{"compound": "cubic MnTa18Ti8", "space_group": "#229", "system": "double counting: fixed, bands: r2scan, kelvin: 600", "method": "r²SCAN+DMFT at 600 K with a fixed double counting", "magnetic-ion contribution to the states at the poorer edge of the DMFT gap (0 if there is no gap or a wide band sets it) [%]": 0.00}
{"compound": "trigonal FeMn2V3", "space_group": "#164", "system": "double counting: fixed, bands: pbesol, kelvin: 600", "method": "PBEsol+DMFT at 600 K with a fixed double counting, paramagnetic", "energy gap from paramagnetic DMFT [eV]": 0.0, "m*/m_band (DMFT)": 1.36, "linear specific-heat coefficient γ (DMFT, per f.u.) [mJ/(mol K²)]": 17.6, "largest PM-state long-lived site magnetic moment along one axis calculated with DMFT [μB]": 0.48, "largest instantaneous local magnetic moment along one axis from DMFT [μB]": 1.84}
{"compound": "CuIn2GeO6", "space_group": "P21", "method": "r²SCAN", "formation energy per atom [eV atom⁻¹]": -1.61}
{"compound": "monoclinic Mn2Li6ON2S", "space_group": "#7", "method": "r²SCAN", "formation energy per atom [eV atom⁻¹]": -1.10}
{"compound": "LuCu7O12", "space_group": "Im-3", "method": "r²SCAN", "mean atomic volume [Å^3/atom]": 9.4}
{"compound": "LuAlB2O6", "space_group": "C2/c", "method": "r²SCAN", "mean atomic volume [Å^3/atom]": 8.4}
{"compound": "rhombohedral NiCdMg3Ca2S7", "space_group": "#166", "method": "r²SCAN", "maximum local magnetic moment [μB]": 1.39, "volume magnetization μ0M [T]": 0.00, "energy of the lowest non-ferromagnetic order relative to the ferromagnetic state [meV per magnetic atom]": -155}
{"compound": "orthorhombic Fe2Mn5S8", "space_group": "#41", "method": "r²SCAN", "shear modulus G [GPa]": 17, "Young's modulus (Y) [GPa]": 45}
{"compound": "RhSCl", "space_group": "P3m1", "method": "r²SCAN", "formation energy per atom [eV atom⁻¹]": -0.76}
{"compound": "orthorhombic V3O5 (trivanadium pentoxide)", "space_group": "#36", "lab value": "V3O5 (P2/c): formation enthalpy = -1933 kJ/mol (298 K)", "method": "r²SCAN+U", "formation energy per atom [eV atom⁻¹]": -2.50}
{"compound": "rhombohedral VNbLaBaO6(11-20) surface", "space_group": "#148", "method": "r²SCAN", "E_surf [J/m2]": 1.27}
{"compound": "monoclinic MoNSeO7", "space_group": "#14", "method": "r²SCAN+rVV10", "volumetric mass density [g/cm^3]": 3.49, "energy relative to the most stable decomposition products [meV atom⁻¹]": 27, "cohesive energy per atom [eV atom⁻¹]": 4.45}
{"compound": "tetragonal MoLu2O5", "space_group": "#83", "method": "r²SCAN", "volumetric mass density [g/cm^3]": 8.69, "energy relative to the most stable decomposition products [meV atom⁻¹]": 37, "cohesive energy per atom [eV atom⁻¹]": 6.75}
{"compound": "rhombohedral HgLi2O2(10-11) surface", "space_group": "#166", "method": "r²SCAN", "E_surf [J/m2]": 0.35}
{"compound": "VO(PO4)", "space_group": "P4/n", "method": "r²SCAN+rVV10", "shear modulus G [GPa]": 52, "Young's modulus (Y) [GPa]": 119}
{"compound": "tetragonal BeGeSb2(1 1 0) surface", "space_group": "#122", "method": "r²SCAN+rVV10", "E_surf [J/m2]": 0.90}
{"compound": "monoclinic FeCuBaF6", "space_group": "#14", "method": "r²SCAN+U", "remark": "the magnetic order is undecided", "total magnetic moment per atom [μB per atom]": 0.00}
{"compound": "rhombohedral SnHfMn2O6", "space_group": "#146", "method": "r²SCAN+U+rVV10", "formation energy per atom [eV atom⁻¹]": -2.52}
{"compound": "orthorhombic CoReNb2B3", "space_group": "#63", "method": "r²SCAN", "formation energy per atom [eV atom⁻¹]": -0.60}
{"compound": "monoclinic WNi2O6", "space_group": "#15", "method": "r²SCAN+U", "volumetric mass density [g/cm^3]": 6.17, "energy relative to the most stable decomposition products [meV atom⁻¹]": 256, "D(EF) [per eV per atom]": 0.13}
{"compound": "tetragonal ZnMn4", "space_group": "#87", "method": "r²SCAN", "total magnetic moment per atom [μB per atom]": 0.00}
{"compound": "tetragonal Hg2Mn4Ba3As4", "space_group": "#139", "method": "r²SCAN", "bulk modulus [GPa]": 43}
{"compound": "triclinic Ti2LiNaH2F12", "space_group": "#1", "system": "start: r²SCAN", "method": "derived from DFT (r²SCAN)", "energy gap Eg of the r²SCAN calculation used as input to G₀W₀ [eV]": 4.99}
{"compound": "tetragonal CoFeLu2C2", "space_group": "#115", "method": "r²SCAN", "mean atomic volume [Å^3/atom]": 14.5}